Simulation summary

Calculations on the band of the O-H stretch of OH bonded to Si (the higher in wavenumber of 2 such; one mode per cell) at the reacting site after the step O-Hf(C5H5)(NMe2)2* → O-HfH(C5H5)(NMe2)* + MeN=CH2 (earlier: HfCp(NMe2)3 binds at O-H and loses NMe2 as HNMe2) on (101) surface of α-cristobalite SiO2 with 4.9 Q³ silanols/nm² (supercell cross-section 1.6 nm²) with PBEsol (remark: not checked against measurements; the product may have lower forms) yield an infrared intensity per cell for polarization perpendicular to the surface of 330 km/mol. With rev-vdW-DF2, we obtain for the band of the Si-H stretch of SiH bonded to three Si (2 modes per cell) at the reacting site before the step Cl* + H* → HCl(g) (at two bonded surface atoms (Si-Cl and Ge-H)) on otherwise H-terminated Si(110) (supercell cross-section 1.3 nm²) (remark: not checked against measurements) an infrared intensity per cell for polarization perpendicular to the surface of 15 km/mol.